Computed values

r2SCAN gives N_O with added H near the a-Al₂O₃/a-InGaZnO₄ interface (2.5 Å into the a-InGaZnO₄ from interface 1) (remark: one site in one model; includes a wider rearrangement of the stack; its depth differs with its charge; the passivant doesn't stay bonded at the defect; not checked against measurements) a H binding energy at fixed charge state q = +3 (free-atom reference, positive = bound) of 3.47 eV and an Eb(H) at EF = EV of a-InGaZnO₄ (vs. free H atom, Eb > 0 means bound) of 4.61 eV.